{"compound": "RbK2OsO4", "space_group": "I-4m2", "system": "(100) surface, 9.5 Å film", "method": "DFT-PBEsol", "work function [eV]": 3.41}
{"compound": "MgYAu2", "space_group": "P63/mmc", "system": "(10-10) surface, 8.0 Å film", "method": "r2SCAN+SOC", "work function [eV]": 3.87}
{"compound": "ScAlGe(100) surface", "space_group": "#63", "system": "thickness t = 9.8 Å", "method": "DFT-PBEsol", "work function [eV]": 3.98}
{"compound": "ScCu4P2(11-20) surface", "space_group": "#166", "system": "thickness t = 7.8 Å", "method": "DFT-r2SCAN", "work function [eV]": 4.20}
{"compound": "Nb2Se3", "system": "nanosheet", "method": "HISS", "remark": "doubtful", "work function [eV]": 5.46}
{"compound": "BaMnFeP2", "system": "thin film exposing the (100) face, thickness: approx. 8 Å", "method": "DFT-PBEsol", "work function [eV]": 3.73}
{"compound": "Ti5O2", "system": "thin film exposing the (001) face, ≈8 Å thick, Ti → Zr substitution at the outermost Ti sites", "method": "rev-vdW-DF2", "work function [eV]": 3.13}
{"compound": "Ti2Rh(001) surface", "space_group": "#139", "system": "thickness t = 9.7 Å", "method": "r2SCAN-L", "work function [eV]": 4.10}
{"compound": "W7Mo5(100) surface", "space_group": "#12", "system": "thickness t = 6.7 Å", "method": "HSE12s", "work function [eV]": 4.86}
{"compound": "MgScPt", "system": "thin film exposing the (001) face, approximately 8 Å thick, indexed in the ordered unit cell, with Ti on the outermost Sc sites", "method": "DFT-r2SCAN", "work function [eV]": 3.99}
{"compound": "NiAl2", "system": "(100) film, about 13 Å thick ({111} on the underlying cubic axes), with Si for the outermost Al", "method": "DFT (LDA)", "work function [eV]": 4.97}
{"compound": "HfTiMoNi", "system": "thin film exposing the (110) face, ≈9 Å thick, Ni → Co substitution at the outermost Ni sites", "method": "DFT-PBEsol", "work function [eV]": 4.45}
{"compound": "Sc3RhGaAl2Sn2(010) surface", "space_group": "#38", "system": "thickness t = 6.0 Å", "method": "r2SCAN+rVV10", "work function [eV]": 4.01}
{"compound": "TiMo8(010) surface", "space_group": "#12", "system": "thickness t = 6.6 Å", "method": "DFT-r2SCAN", "work function [eV]": 4.69}
{"compound": "SrMgAg", "system": "(100) film, about 8 Å thick (on the ordered crystal's own axes), with Pt for the outermost Ag", "method": "DFT-r2SCAN", "work function [eV]": 3.39}
{"compound": "La2Mo2C3", "space_group": "C2/m", "system": "(010) surface, 8.6 Å film", "method": "DFT-r2SCAN", "work function [eV]": 2.81}
{"compound": "B2 ScCo(110) surface", "system": "thickness t = 13.0 Å", "method": "HSE03", "remark": "doubtful", "work function [eV]": 3.40}
{"compound": "BiSb3S3Te3", "system": "germanium-for-bismuth substitution in a sheet, 1/4 substitution", "method": "DFT-HSE06", "remark": "doubtful: a missing or small moment may come from starting with too little spin, or none", "work function [eV]": 5.34}
{"compound": "Pd5Zn4Al(110) surface", "space_group": "#123", "system": "thickness t = 8.8 Å", "method": "BEEF-vdW", "work function [eV]": 4.86}
{"compound": "Ca4Se3(11-20) surface", "space_group": "#166", "system": "thickness t = 10.3 Å", "method": "DFT-PBEsol", "work function [eV]": 2.63}
{"compound": "Hf4GeC2P(11-20) surface", "space_group": "#187", "system": "thickness t = 8.3 Å", "method": "HSEsol", "work function [eV]": 3.60}
{"compound": "UCuBi2", "space_group": "P4/nmm", "system": "(100) surface, 9.0 Å film", "method": "DFT-PBEsol", "remark": "not the ground state", "work function [eV]": 3.87}
{"compound": "Ba5Ca", "space_group": "Amm2", "system": "(010) surface, 8.5 Å film", "method": "DFT-PBEsol", "remark": "doubtful: the cells may differ in a second way, such as a distortion that only some of them made, so their differences needn't come from the stated change", "work function [eV]": 2.42}
{"compound": "Mg5AgSn4", "space_group": "P4/mmm", "system": "(110) surface, 7.0 Å film", "method": "DFT-PBEsol", "work function [eV]": 4.05}
{"compound": "Sc6ZnTe2(10-10) surface", "space_group": "#189", "system": "thickness t = 13.3 Å", "method": "HISS", "work function [eV]": 3.33}
{"compound": "Heusler ScPd2Ga(110) surface", "system": "thickness t = 6.7 Å", "method": "DFT-PBEsol", "work function [eV]": 4.16}
{"compound": "ScHfZr2", "space_group": "Pnma", "system": "(001) surface, 6.4 Å film", "method": "v2-sregTM", "work function [eV]": 3.30}
{"compound": "Y2CuGe6(010) surface", "space_group": "#38", "system": "thickness t = 8.0 Å", "method": "DFT-r2SCAN", "work function [eV]": 4.14}
{"compound": "Co2CuSn4(10-11) surface", "space_group": "#166", "system": "thickness t = 10.5 Å", "method": "vdW-DF-C09", "work function [eV]": 4.30}
{"compound": "Hf2ZnN(11-20) surface", "space_group": "#166", "system": "thickness t = 8.0 Å", "method": "DFT-r2SCAN", "work function [eV]": 3.29}
{"compound": "ScAsTe(010) surface", "space_group": "#62", "system": "thickness t = 5.8 Å", "method": "DFT-PBEsol", "work function [eV]": 4.43}
{"compound": "In4GaAs5(100) surface", "space_group": "#82", "system": "thickness t = 4.7 Å", "method": "PBEsol+D3", "work function [eV]": 4.34}